Computed values

Calculations on a C atom (bonded to H and 2 C, and to Ir of the surface; one of 3 alike) of intact adsorbed CpH on Ir(111) surface with a 1/4 ML (2×2) oxygen overlayer in fcc hollow sites (coverage = 0.98/nm2) with RPBE ΔSCF on r²SCAN+rVV10 geometries (remark: not checked against measurements; a bond of the surface opens) yield a core-level C 1s binding-energy shift (relative to C bonded to H and 2 C in gaseous CpH, a mean over 3 such atoms, after adding the adsorbate-free surface's work function) of -0.86 eV.
Calculations on a C atom (in C5H9N2, which has no bond to the surface; bonded to 3 H and N; C-N 1.46 Å) of reacted 1,3-dimethylimidazol-2-ylidene (turned into C5H9N2 (with H from the slab, with no bond to the surface)) on amorphous SiO2 with 2.1 OSiMe3 and 2.1 OH per nm² (coverage 0.69 per nm²) with PBEsol ΔSCF on r²SCAN+rVV10 geometries (remark: not checked against measurements; one small patch, and a learned potential made the glass; the surface is metastable, as it has a lower form; other products may be lower) yield a core-level C 1s binding-energy shift (relative to C bonded to 3 H and N in gaseous IMe) of -0.10 eV.
With HSE06 ΔSCF on r²SCAN+rVV10 geometries, we obtain for a C atom (in a molecule with no bond to the surface; bonded to 3 H and C; one of 2 alike) of intact adsorbed Ru(EtCp)2 on hydroxylated α-Al2O3(0001), with 15.3 bridging OH per nm² (coverage 0.73 per nm²) (remark: not checked against measurements) a core-level C 1s binding-energy shift (relative to C bonded to 3 H and C in gaseous Ru(EtCp)2) of -0.97 eV.
Calculations on a C atom (in C4H10O3P; bonded to 2 H, C and P) of reacted BuPO3H2 (split into C4H10O3P (on Mo) and H (on O)) on Mo(110) slab with a p(2×1) array of O adatoms in threefold-coordinated hollows (½ monolayer) (coverage = 0.55/nm2) with RPBE ΔSCF on r²SCAN+rVV10 geometries (remark: not checked against measurements; other products may be lower) yield a core-level C 1s binding-energy shift (relative to C bonded to 2 H, C and P in gaseous BuPO3H2, after adding the adsorbate-free surface's work function) of -0.53 eV.
Calculations on a C atom (bonded to 3 H and C) of intact adsorbed EtCOOH on bare monoclinic-phase HfO2 (-111) substrate (coverage = 0.76/nm2) with HSE06 ΔSCF on r²SCAN+rVV10 geometries (remark: not checked against measurements; at best metastable, as a reacted form is lower; a bond of the surface opens) yield a core-level C 1s binding-energy shift (relative to C bonded to 3 H and C in gaseous EtCOOH) of -1.12 eV.
Calculations on a C atom (bonded to 2 H and 2 C; one of 2 alike) of intact adsorbed BuNH2 on hydroxylated m-ZrO2(-111) at a bridging OH coverage of 4.5 nm⁻² (coverage = 0.75/nm2) with HSE06 ΔSCF on r²SCAN+rVV10 geometries (remark: not checked against measurements; a bond of the surface opens) yield a core-level C 1s binding-energy shift (relative to C bonded to 2 H and 2 C in gaseous BuNH2, a mean over 2 such atoms) of -0.79 eV.
Calculations on a C atom (bonded to 3 H and C; one of 2 alike) of intact adsorbed iPrOH on hydroxylated h-La2O3(0001) with 10.0 OH nm⁻² (coverage = 0.83/nm2) with PBEsol ΔSCF on r²SCAN+rVV10 geometries (remark: not checked against measurements; one of several forms of this termination; the surface is metastable, as it has a lower form; a little less sure, as it converged slowly) yield a core-level C 1s binding-energy shift (relative to C bonded to 3 H and C in gaseous iPrOH, a mean over 2 such atoms) of -1.59 eV.
Calculations on a C atom (bonded to 3 H and C; one of 2 alike) of intact adsorbed Ru(EtCp)2 on pristine Rh(111) (coverage = 1.01/nm2) with RPBE ΔSCF on r²SCAN+rVV10 geometries (remark: not checked against measurements; partly dissociated, with a bond stretched by over 18%) yield a core-level C 1s binding-energy shift (relative to C bonded to 3 H and C in gaseous Ru(EtCp)2, after adding the adsorbate-free surface's work function) of -0.36 eV.
With RPBE ΔSCF on r²SCAN+rVV10 geometries, we obtain for a C atom (in C4F4; bonded to F and 2 C; C-F 1.34 Å, C-C 1.35 to 1.48 Å) of reacted hexafluorobutadiene (split into 2 × F (on Al) and C4F4 (on Al)) on bare Al(111) (coverage 0.91 per nm²) (remark: not checked against measurements; other products may be lower) a core-level C 1s binding-energy shift (relative to C bonded to 2 C and F in gaseous C4F6, after adding the adsorbate-free surface's work function) of -4.62 eV.
With PBEsol ΔSCF on r²SCAN+rVV10 geometries, we obtain for a C atom (in CO; bonded to O, and to 3 Pd of the surface) of reacted Mo(CO)6 (split into C5MoO5 (on Pd) and CO (on Pd)) on pristine Pd(111) (coverage = 0.95/nm2) (remark: not checked against measurements; other products may be lower) a core-level C 1s binding-energy shift (relative to C bonded to O and Mo in gaseous hexacarbonylmolybdenum, after adding the adsorbate-free surface's work function) of -2.26 eV.
Calculations on a C atom (in CH3; bonded to 3 H, and to Si of the surface; one of 2 alike) of reacted InMe3 (split into CH3In (on Si) and 2 × CH3 (on Si)) on unpassivated Si(111) surface in the 2×2 adatom–rest-atom structure (coverage = 0.65/nm2) with HSE06 ΔSCF on r²SCAN+rVV10 geometries (remark: not checked against measurements; the real surface's full reconstruction is left out; other products may be lower) yield a core-level C 1s binding-energy shift (relative to C bonded to 3 H and In in gaseous InMe3) of -0.76 eV.
Calculations on a C atom (in C7H9Ru; bonded to 3 H and C) of the adsorbed product of the step Ru(EtCp)2 → Ru(EtCp)* + EtCp* on 0.25 ML O(hcp)/Ru(0001)-(2×2) (coverage = 0.99/nm2) with PBEsol ΔSCF on r²SCAN+rVV10 geometries (remark: not checked against measurements; the product may have lower forms) yield a core-level C 1s binding-energy shift (relative to C bonded to 3 H and C in gaseous Ru(EtCp)2, after adding the adsorbate-free surface's work function) of -0.16 eV.
With HSE06 ΔSCF, we obtain for a C atom (bonded to 4 Si at 1.86 to 1.93 Å; 2.1 Å from the defect's centre; 6.3 Å into the 4H-SiC from the interface at the Si face (0001) of 4H-SiC) at a Si vacancy (charge -2; 5.8 Å into the 4H-SiC from the interface at the Si face (0001) of 4H-SiC) in a stack of SiO2/4H-SiC structure with polar interfaces (remark: atoms' shifts narrowly missed their lab check; one small model of the interface) a core-level C 1s binding-energy shift (relative to the same atom without the defect) of -1.30 eV.
Calculations on a C atom (in C9H21O3Ti; bonded to 3 H and C; C-C 1.52 Å; one of 2 alike) of the adsorbed product of the step Ti(OiPr)4 → Ti(OiPr)3* + OiPr* on adsorbate-free wurtzite-type ZnO(10-10) (coverage = 0.75/nm2) with HSE06 ΔSCF on r²SCAN+rVV10 geometries (remark: not checked against measurements; the product may have lower forms) yield a core-level C 1s binding-energy shift (relative to C bonded to 3 H and C in gaseous Ti(OiPr)4) of 0.64 eV.
Calculations on a C atom (in C4H12NSi; bonded to 3 H and N; one of 2 alike) of reacted SiMe2(NMe2)2 (split into C4H12NSi (on Ge and Si) and C2H6N (on Si)) on bare Si0.5Ge0.5(100), with buckled dimers (p(2×2)) (coverage 0.82 per nm²) with PBEsol ΔSCF on r²SCAN+rVV10 geometries (remark: not checked against measurements; one random arrangement of the alloy; other products may be lower) yield a core-level C 1s binding-energy shift (relative to C bonded to 3 H and N in gaseous SiMe2(NMe2)2) of -0.22 eV.
With PBEsol ΔSCF on r²SCAN+rVV10 geometries, we obtain for a C atom (in C3CoO3; bonded to O and Co, and to Ti of the surface; one of 2 alike) of reacted Co(CO)3(NO) (split into C3CoO3 (on Si and Ti), N (on Si and Ti) and O (on Si and Ti)) on bare C54-TiSi2(001) (coverage 0.64 per nm²) (remark: not checked against measurements; the thin slab distorts; the surface is metastable, as it has a lower form; other products may be lower) a core-level C 1s binding-energy shift (relative to C bonded to O and Co in gaseous Co(CO)3(NO), after adding the adsorbate-free surface's work function) of -3.78 eV.
Calculations on a C atom (bonded to 3 H and N; C-N 1.52 Å) of intact adsorbed SiMe3(NMe2) on AlN(0001) with 3/4 ML of F (1 ML = one per top-layer Al atom) (coverage = 1.00/nm2) with PBEsol ΔSCF on r²SCAN+rVV10 geometries (remark: not checked against measurements; the slab has an unscreened polarization field; a bond of the surface opens) yield a core-level C 1s binding-energy shift (relative to C bonded to 3 H and N in gaseous SiMe3(NMe2)) of -0.25 eV.
With RPBE ΔSCF on r²SCAN+rVV10 geometries, we obtain for a C atom (bonded to H, N and C, and to W of the surface; one of 2 alike) of intact adsorbed imidazole on pristine W(110) (coverage = 0.88/nm2) (remark: not checked against measurements) a core-level C 1s binding-energy shift (relative to C bonded to H, C and N in gaseous imidazole, a mean over 2 such atoms, after adding the adsorbate-free surface's work function) of -1.60 eV.
With HSE06 ΔSCF on r²SCAN+rVV10 geometries, we obtain for a C atom (in C4H11O3Ti; bonded to 3 H and C; one of 2 alike) of the adsorbed product of the step O-Ti(OEt)3* + H2O → O-Ti(OH)(OEt)2* + EtOH (earlier: Ti(OEt)4 monomer binds at O-H and loses OEt as EtOH) on (001)-oriented anatase TiO2 after surface hydroxylation (4.7 × 10¹⁴ terminal OH groups/cm²) (coverage = 0.78/nm2) (remark: not checked against measurements; the real surface's full reconstruction is left out; the product may have lower forms) a core-level C 1s binding-energy shift (relative to C bonded to 3 H and C in gaseous Ti(OEt)4) of -0.46 eV.
Calculations on a C atom (in C11H20O2; bonded to 4 C; C-C 1.53 to 1.57 Å) of reacted 2,2,6,6-tetramethyl-3,5-heptanedione (enol) (inserted into a surface Si-N bond) on amorphous Si3N4 with 4.3 NH2 and 4.3 NH per nm² (coverage 0.43 per nm²) with r²SCAN ΔSCF on r²SCAN+rVV10 geometries (remark: not checked against measurements; one small patch, and a learned potential made the glass; the surface is metastable, as it has a lower form; other products may be lower) yield a core-level C 1s binding-energy shift (relative to C bonded to 4 C in gaseous Hthd, 1.53, 1.53, 1.54 and 1.54 Å from its heavy neighbours) of -1.70 eV, an initial-state part of the C 1s shift (relative to C bonded to 4 C in gaseous Hthd, 1.53, 1.53, 1.54 and 1.54 Å from its heavy neighbours) of -0.69 eV and a final-state (screening) part of the C 1s shift (relative to C bonded to 4 C in gaseous Hthd, 1.53, 1.53, 1.54 and 1.54 Å from its heavy neighbours) of -1.01 eV.
With RPBE ΔSCF on r²SCAN+rVV10 geometries, we obtain for a C atom (bonded to 3 H and N; one of 4 alike) of intact adsorbed Hf(NEtMe)4 on clean (010)-oriented NiSi surface (Pnma convention, b shorter than a and c) (coverage = 0.44/nm2) (remark: not checked against measurements; the thin slab distorts; the surface is metastable, as it has a lower form; a charge-transfer final state, so the main line may lie higher) a core-level C 1s binding-energy shift (relative to C bonded to 3 H and N in gaseous Hf(NEtMe)4, a mean over 4 such atoms, after adding the adsorbate-free surface's work function) of 0.16 eV.
With r²SCAN ΔSCF on r²SCAN+rVV10 geometries, we obtain for a C atom (in C2H6Al; bonded to 3 H and Al; one of 2 alike) of the adsorbed product of the step AlMe3 → AlMe2* + Me* on bare, unpassivated (100) TiN (coverage = 0.86/nm2) (remark: not checked against measurements; the program warned about the relaxation's electronic state; the product may have lower forms) a core-level C 1s binding-energy shift (relative to C bonded to 3 H and Al in gaseous AlMe3, after adding the adsorbate-free surface's work function) of -2.51 eV, an initial-state part of the C 1s shift (relative to C bonded to 3 H and Al in gaseous AlMe3, after adding the adsorbate-free surface's work function) of -0.15 eV and a final-state (screening) part of the C 1s shift (relative to C bonded to 3 H and Al in gaseous AlMe3, after adding the adsorbate-free surface's work function) of -2.36 eV.
With HSE06 ΔSCF on r²SCAN+rVV10 geometries, we obtain for a C atom (in C2H6N; bonded to 3 H and N; one of 2 alike) of reacted Ti(NMe2)4 (split into C6H18N3Ti (on O and Zn) and C2H6N (on Ga)) on bare a-InGaZnO4 (coverage = 0.86/nm2) (remark: not checked against measurements; one small patch, and a learned potential made the glass; other products may be lower) a core-level C 1s binding-energy shift (relative to C bonded to 3 H and N in gaseous Ti(NMe2)4, a mean over 8 such atoms) of 0.28 eV.